Computed values

With B3LYP-D4/C-PCM, we obtain for the second intermediate in the aqueous cleavage of the Ge-O bond of Ge(OH)3-OH by HF2⁻ (3 further explicit waters, etchant at 1 mol/L, associative path; at this point: adduct) a Ge-O bond distance (bond to the leaving group) of 2.000 Å, an interatomic distance between Ge and F in the new bond of 1.857 Å and an angle subtended at the central atom by the added group and the leaving group of 173 °. With B3LYP-D4/C-PCM, we obtain for the fourth transition state in the aqueous cleavage of the Ge-O bond of GeF3-OSiH3 (a cluster model of SiGe's oxide) by OH⁻ (3 further explicit waters, etchant at 1 mol/L, associative path; at this point: Ge-O breaks) a Ge-O bond distance (bond to the leaving group) of 2.903 Å and an imaginary-mode frequency νi (magnitude) of 63 1/cm. Calculations on the second transition state in the aqueous cleavage of the Ge-O bond of Ge(OH)F2-OGe(OH)3 (a cluster model of GeO2) by water (3 further explicit waters, in pure water, associative path; at this point: Ge-O forms) with B3LYP-D4/C-PCM yield a Ge-O bond distance (bond to the leaving group) of 1.782 Å, an imaginary-mode frequency νi (magnitude) of 105 1/cm, a length of the forming Ge–O bond of 3.150 Å and a ∠(incoming group···central atom–leaving group) of 173 °. With B3LYP-D4/C-PCM, we obtain for the second intermediate in the aqueous cleavage of the Ge-O bond of Ge(OH)3-OGe(OH)3 (a cluster model of GeO2) by HF with H3O⁺ (3 further explicit waters, etchant at 1 mol/L, its parts already together, associative path; at this point: adduct) a Ge-O bond distance (bond to the leaving group) of 2.016 Å, an interatomic distance between Ge and F in the new bond of 1.820 Å and an angle subtended at the central atom by the added group and the leaving group of 178 °. With B3LYP-D4/C-PCM, we obtain for the first intermediate in the aqueous cleavage of the Ge-O bond of GeF3-OGe(OH)3 (a cluster model of GeO2) by HF with H3O⁺ (3 further explicit waters, etchant at 1 mol/L, its parts already together, associative path; at this point: adduct) a Ge-O bond distance (bond to the leaving group) of 1.767 Å. Calculations on the third transition state in the aqueous cleavage of the Ge-O bond of Ge(OH)2F-OSiH3 (a cluster model of SiGe's oxide) by HF with H3O⁺ (3 further explicit waters, etchant at 1 mol/L, its parts already together, associative path; at this point: Ge-O forms and H transfer) with B3LYP-D4/C-PCM yield a Ge-O bond distance (bond to the leaving group) of 1.773 Å, an imaginary-mode frequency νi (magnitude) of 79 1/cm, a length of the forming Ge–O bond of 2.816 Å and a ∠(incoming group···central atom–leaving group) of 176 °. With B3LYP-D4/C-PCM, we obtain for the fourth transition state in the aqueous cleavage of the Ge-O bond of Ge(OH)3-OSiH3 (a cluster model of SiGe's oxide) by two HF (3 further explicit waters, etchant at 1 mol/L, its parts already together, associative path; at this point: H transfer) a Ge-O bond distance (bond to the leaving group) of 1.937 Å and an imaginary-mode frequency νi (magnitude) of 390 1/cm. With B3LYP-D4/C-PCM, we obtain for the fourth transition state in the aqueous cleavage of the Ge-O bond of Ge(OH)3-OGe(OH)3 (a cluster model of GeO2) by NH3 (3 further explicit waters, etchant at 1 mol/L, associative path; at this point: Ge-O breaks) a Ge-O bond distance (bond to the leaving group) of 2.624 Å and an imaginary-mode frequency νi (magnitude) of 45 1/cm.